Calculations on (1,3-cyclohexadiene)(methylcyclopentadienyl)iridium adsorbed on a full inhibitor layer of aniline (bound by aniline → C6H6N* + ½ H2; 5.4 per nm²) on pristine Cu(111) (1.48 nm² cell) with r2SCAN+rVV10 yield an interatomic distance of the closest molecule–inhibitor hydrogen–hydrogen pair of 2.19 angstrom, a precursor Ir height above the top non-hydrogen atom of the undisturbed layer of 3.9 angstrom and a net QTAIM (Bader) charge of the adsorbed species of 0.00 e.
Calculations on the reaction O-[C6H12BO2]* + MoO2Cl2 → O-MoOCl2(O[C6H12BO2])* at a full inhibitor layer of pinacolborane (bound by HBpin + H* → BC6H12O2* + H2; 2.7 per nm²), less one molecule per cell, on amorphous Al₂O₃ surface with an OH density of 7.2 nm⁻² (1.11 nm² cell, gas at 10 Pa) with transition-state theory on HSE06-D3(BJ)//r2SCAN+rVV10 (remark: not checked against measurements; one patch of a glass that a learned potential made; the slab has a lower form; with estimated vibrations) yield a log10 of the surface reaction rate constant relative to the adsorbed state, k in s⁻¹, T = 400 °C of -4.8.
With transition-state theory on rev-vdW-DF2//r2SCAN+rVV10, we obtain for the reaction N-H* + Ru(EtCp)2 → N-Ru(EtCp)* + EtCpH (Ru(EtCp)2 = bis(ethylcyclopentadienyl)ruthenium) at a full inhibitor layer of (dimethylamino)trimethylsilane (bound by SiMe3(NMe2) + H* → SiC3H9* + C2H7N; 2.5 per nm²), less one molecule per cell, on amorphous Si₂N₂O substrate exposing 1.7 NH₂, 3.4 OH and 3.4 NH sites per square nanometer (1.18 nm² cell, gas at 10 Pa) (remark: not checked against measurements; its edge-sharing tetrahedra may be unusually reactive; one patch of a glass that a learned potential made; the slab has a lower form; with estimated vibrations) a log10 of the surface reaction rate constant relative to the adsorbed state, k in s⁻¹, T = 250 °C of -12.7.
With r2SCAN+rVV10, we obtain for the reaction WF6 → WF5* + F* at a full inhibitor layer of acetylacetone (enol) (bound by Hacac → C5H7O2* + ½ H2; 2.7 per nm²), less one molecule per cell, on pristine W(110) (1.48 nm² cell) (remark: not checked against measurements; an unconfirmed saddle) a transition-state energy relative to the separated reactants of -2.57 eV, a surface reaction barrier starting from the adsorbed state of 0.01 eV and a ΔETS = ETS(with inhibitor) − ETS(without inhibitor), best site on each surface of -0.47 eV.